At the rev-vdW-DF2//r2SCAN+rVV10 level, the etch step (*Ge)2(*GeH)Ge(OH) + HBr(g) → (*Ge)2(*GeH)GeBr + H2O(g) (HBr replacing OH) on (100)-oriented germanium (2×1 surface, 1 OH + 1 H on each dimer, all OH on one side of the dimer row) (the Ge atom with initial neighbours O 1.80 Å, Ge 2.44 Å, Ge 2.45 Å, Ge 2.52 Å, cleaving its 1.80 Å bond, 1.28 nm² slab cell) (remark: not checked against measurements; a proton is already shared or passed in the adsorbed state) shows a pre-reaction adsorption energy (negative = favorable) of -1.01 eV.
At the HSE06-D3(BJ)//r2SCAN+rVV10 with a ωB97M-V cluster correction level, the etch step (*O)Si(OH)3 + H2O(g) → *OH + Si(OH)4(g) (H2O breaking the last Si-O back bond; once the site has reacted with 2 H2O) on α-cristobalite SiO2(101) with 4.9 NH2 per nm² (1.63 nm² cell) (remark: not checked against measurements; the surface is metastable, as it has a lower form) shows a pre-reaction adsorption energy (negative = favorable) of -0.64 eV, a ΔE_rxn with reactants and products at infinite separation of 0.69 eV, a reaction energy ΔEr (free reactants to adsorbed products, desorption excluded) of -0.61 eV and an E_des of the gaseous product of 1.31 eV.